Calculated properties

At the DFT (r2SCAN) level, the tin lead silicide Sn5Pb4Si3 [P3m1] (biaxially strained by +3% in the (11-20) plane) shows a lattice parameter along the a axis of 4.591 angstrom, a length of lattice vector c of 23.22 angstrom, a density of 6.051 g/cc, an average nearest-neighbour interatomic distance of 2.751 angstrom, a shortest Pb–neighbor distance in the first coordination shell of 2.754 angstrom and a longest Pb bond length in the first coordination shell of 3.104 angstrom.
At the DFT (r2SCAN) level, Ni2AgSn6 intermetallic [C2/m] shows a lattice parameter along the a axis of 12.93 angstrom, a lattice constant b of 4.190 angstrom, a length of lattice vector c of 9.144 angstrom, a density of 8.005 g/cc, an average nearest-neighbour interatomic distance of 2.666 angstrom and a conventional unit cell angle β of 128.3 deg.